Calculations on an O atom (neighbours Ga at 1.92 Å (which has 6 O), In at 2.05 Å (5 O), Zn at 2.10 Å (5 O), In at 2.34 Å (5 O); 3.54 Å from the defect) at an O vacancy (charge +1; the missing O was bonded to 3 In and 1 Ga; nearest metals In at 2.1 Å, In at 2.3 Å, Ga at 2.7 Å, In at 2.8 Å and In at 3.6 Å) in amorphous InGaZnO4 (cooled at 270 K/ps) with HSE06 on r2SCAN geometries (remark: not checked against measurements; a learned potential made the glass; it may ionize in a larger cell; this form is never the stable one in HSE06) yield a ¹⁷O isotropic hyperfine coupling constant of -50.1 MHz, a smallest-magnitude principal value of the ¹⁷O hyperfine tensor of -42.0 MHz, a ¹⁷O HFC tensor principal value of intermediate magnitude of -42.2 MHz and a ¹⁷O hyperfine principal value (largest in magnitude) of -66.0 MHz.